{"formula": "PtFe₆Mn", "sg": "No. 65", "case": "at a pressure of 4.5 GPa", "xc": "DFT (r2SCAN)", "magnetic moment [μ_B/atom]": 2.5}